compound	space group	case	functional	remark	E_f [eV atom⁻¹]	measured
Co1 Ni1 Sn1	P3m1	-	PBE	doubtful	0.07	-
Hf2ZrTiSe8	I-4	-	SevenNet-l3i5 (machine-learned potential)	-	-1.03	-
Al1 As3 Ga1 In1	P3m1	-	PET-MAD-S 1.6 (machine-learned potential)	-	-0.45	-
Mo1 N2 Ru2 Zr1	P4mm	-	LDA	-	-0.03	-
O9 Pb3 Ti2 Zr1	P4mm	-	PBE	-	-2.35	-
molybdenum sulfide selenide	P-6m2	-	r²SCAN	doubtful: it includes the strain energy of another functional's geometry	-0.85	-
InGa4P5	I-4m2	-	PBEsol	-	-0.35	-
BiSbSe3	C2/m	-	PET-MAD-S 1.6 (machine-learned potential)	doubtful: it includes the strain energy of another functional's geometry	-0.29	-
O3 S3 W2	Cmm2	-	PBEsol	-	-1.07	-
Ba1 K2 S2	P-3m1	-	PET-OMAD-S+D3(BJ) (machine-learned potential)	-	-1.59	-
Au7 Ta1	Im-3m	-	MACE-MPA-0 (machine-learned potential)	-	0.19	-
rock-salt magnesium telluride	-	P3221 starting geometry	LDA	-	-0.86	MgTe (wurtzite (B4), P63mc): formation enthalpy -208 kJ/mol (298 K)
Ca3 O4 Zn1	P-6m2	-	MACE-MPA-0 (machine-learned potential)	-	-2.59	-
Cl6 Li1 Lu1 Rb2	R-3m	-	r2SCAN+rVV10	doubtful: it includes the strain energy of another functional's geometry	-2.45	-
Ba1 O4 Sr1 Ti1	I4mm	-	PBEsol	-	-3.12	Ba1 O4 Sr1 Ti1 (phase not stated): formation enthalpy -2276.1 kJ/mol
C11 Ge1	P-6m2	-	r2SCAN+rVV10	doubtful: it includes the strain energy of another functional's geometry	0.93	-